tetragonal VZrGe (I4/mmm)
functional: DFT-HSE06
remark: without LO-TO splitting
ω_max(Γ): 296 1/cm

monoclinic Sr₅AsP₇ (Cm)
functional: DFT-HSE06
calculated energy gap: 1.75 eV

orthorhombic dititanium trioxide (Ti₂O₃) (Immm)
functional: DFT-HSE06
E_f: -2.99 eV/atom
observed: Ti2O3 (β, R-3c): formation enthalpy = -1520.9 kJ/mol (298 K)

tetragonal GaY₂Si₂ (P4/mbm)
functional: DFT-PBEsol
bulk resistivity at room temperature: 28.2 uOhm cm